{"compound": "CaCdNi5Zn5", "space_group": "P3m1", "method": "MACE-MPA-0 (machine-learned potential)", "cell volume per atom [Å^3/atom]": 15}
{"compound": "B2 RuAl", "space_group": "Pm-3m", "system": "(110) surface, 4.2 Å film", "method": "DFT-r2SCAN", "remark": "doubtful: it includes the strain energy of another functional's geometry", "E_surf [J m⁻²]": 2.5}
{"compound": "ZnSnO3", "space_group": "C2/m", "system": "(001) surface, 11.6 Å film", "method": "MACE-MPA-0 (machine-learned potential)", "E_surf [J m⁻²]": 0.6}
{"compound": "dhcp Co", "space_group": "P63/mmc", "system": "(0001) surface, 4.0 Å film", "method": "AM05", "electronic DOS in a window of about ±0.2 eV centered on the Fermi energy [states/eV per atom]": 0.760, "near-EF spin polarization [%]": -54.56, "largest local magnetic moment (spin contribution) [μ_B]": 1.643}
{"compound": "GeSi3", "space_group": "Cmcm", "system": "(110) slab, hydrogen-terminated film, 6.3 Å thick", "method": "DFT-r2SCAN", "calculated band-gap energy [eV]": 1.6}
{"compound": "RuNiAl2", "space_group": "P4/mmm", "method": "DFT-PBEsol", "cell volume per atom [Å^3/atom]": 13}
{"compound": "RhCo4Ni2", "space_group": "R3m", "system": "(11-20) slab, d_slab = 5.1 Å", "method": "DFT-PBE", "E_surf [J m⁻²]": 2.2}
{"compound": "InGaPAs", "space_group": "Cm", "system": "(010) slab, d_slab = 10.3 Å", "method": "DFT-r2SCAN", "conduction band minimum below the vacuum level [eV]": 3.8}
{"compound": "FeCo2Ni2", "space_group": "I4/mmm", "system": "(110) slab, d_slab = 7.0 Å", "method": "DFT-PBE", "mean nearest-neighbour distance [Å]": 2.420, "slab thickness between the outermost nuclei [Å]": 5.457, "minimum atomic pair distance r_min [Å]": 2.390}
{"compound": "RuCoPtNi", "space_group": "P4mm", "method": "DFT-PBEsol", "calculated band-gap energy [eV]": 0.0}
{"compound": "NaLi6Sc", "space_group": "R-3m", "system": "(10-10) slab, d_slab = 7.2 Å", "method": "RPBE", "remark": "doubtful: it includes the strain energy of another functional's geometry", "E_surf [J m⁻²]": 0.5}
{"compound": "GeSi13", "space_group": "R3m", "system": "substitutional As on the Si site (As_Si) (site 5 of 13), 1 out of 39", "method": "DFT (LDA)", "remark": "doubtful: the k-points may have missed a band edge, or a crossing of bands", "calculated maximum gap around the Fermi energy [eV]": 0.268, "calculated energy gap between occupied and unoccupied states [eV]": 0.000}
{"compound": "AlInN2", "space_group": "Cm", "method": "DFT-r2SCAN", "remark": "doubtful: it includes the strain energy of another functional's geometry", "formation energy from the elements [eV per atom]": -0.8}
{"compound": "TaNbAsP", "space_group": "Imm2", "system": "(010) surface, 6.8 Å film", "method": "DFT-PBEsol", "mean nearest-neighbour distance [Å]": 2.497, "slab thickness between the outermost nuclei [Å]": 5.576, "minimum atomic pair distance r_min [Å]": 2.462}
{"compound": "ScInN2", "space_group": "C2/m", "system": "(010) slab, d_slab = 6.5 Å", "method": "DFT (LDA)", "conduction band minimum below the vacuum level [eV]": 4.4}
{"compound": "HfTi3S8", "space_group": "P-3m1", "method": "DFT-PBE", "remark": "doubtful: it includes the strain energy of another functional's geometry", "formation energy from the elements [eV per atom]": -1.3}